Crystal & Space group & Theory & Conduction-band effective mass [m_e] \\
\hline
NaScSeS & R3m & r²SCAN & 0.75 \\
AgHgI2 & P-1 & r2SCAN+rVV10 & 0.81 \\
ordered Bi2Se2.5S0.5 & C2/m & r2SCAN+rVV10 & 0.22 \\
TlVO(SO4)2 & P2_12_12_1 & r²SCAN & 2.70 \\